{"formula": "HfCl₂(OH)₄²⁻ ion in water solution", "case": "octahedral, S = 0", "xc": "B3LYP-D4/C-PCM with 12 explicit outer waters", "d_avg(Hf–Cl) [Å]": 2.712, "mean bond length ⟨Hf–OH⟩ [Å]": 2.048, "number of hydrogen bonds accepted from the solute by outer-shell water molecules": 3, "number of solute–outer water hydrogen bonds with the solute as acceptor": 10}